DFT results

compound & system & functional & remark & result \\
\hline
a free-standing (101) film of 5 cation layers cut from tetragonal (P42/nmc) Hf0.5Zr0.5O2 & indexed on a 3.6 × 3.6 × 5.2 Å cell, Hf and Zr in alternate planes, with 3 H2O taken up on each face per 45 Å² cell & PBEsol on r2SCAN+rVV10 geometries & not checked against measurements; it may have no barrier to the lower form; sensitive to the arrangement of H; only metastable & absolute electrostatic potential energy difference between the vacuum regions on either side of the slab 0.28 eV \\
antipolar Pbca HfO$_2$ (001) slab in vacuum (6 cation layers) & indexed on a 10.0 × 5.2 × 5.0 Å cell, with 2 × (O replaced by NH) on each face per 52 Å² cell & r2SCAN on r2SCAN+rVV10 geometries & not checked against measurements; sensitive to the arrangement of H & absolute electrostatic potential energy difference between the vacuum regions on either side of the slab 0.00 eV \\
substrate-free ZrO$_2$ film 8 cation layers thick, cut parallel to the (112) plane of the tetragonal P42/nmc crystal & indexed on a 3.6 × 3.6 × 5.2 Å cell, with 3 HCl taken up on each face per 37 Å² cell & r2SCAN+rVV10 & not checked against measurements; it may have no barrier to the lower form; sensitive to the arrangement of H; only metastable & absolute electrostatic potential energy difference between the vacuum regions on either side of the slab 0.00 eV; change in ionization potential relative to the bare film (from the bulk VBM, averaged over both surfaces) 2.53 eV \\